DFT results

Formula; Space group; Case; Functional; Result
InBiO4; Cmmm, No. 65; -; r²SCAN; wavenumber of the lowest-lying optical phonon at the Brillouin zone centre (negative if imaginary) 70.12 cm^-1
Ba2CuAu; P6_3/mmc, No. 194; -0.75% uniaxial strain along [1-100]; CHGNet 0.3.0 (machine-learned potential); "total energy per atom referenced to zero strain 0.134 meV/atom; σ (uniaxial, tension positive) -0.145 GPa"